First-principles data

According to DFT-PBEsol, a neutral antimony antisite on the sulfur site (2-fold site) in AuSbS$_{2}$ (space group P$\bar{1}$) (cell size N$_{atoms}$ = 32) has a mean radial displacement of the defect's first coordination shell (positive outward) of 0.058 Å and a maximum host-atom displacement Δr$_{max}$ of 0.478 Å.

At the DFT-r2SCAN level, a neutral aluminum monovacancy (next to 8 Al, 2 Mo and 2 W) in TiWMoAl$_{9}$ (space group Fmm2) (cell size N$_{atoms}$ = 36) shows a mean radial displacement of the defect's first coordination shell (positive outward) of -0.049 Å and a maximum host-atom displacement Δr$_{max}$ of 0.188 Å.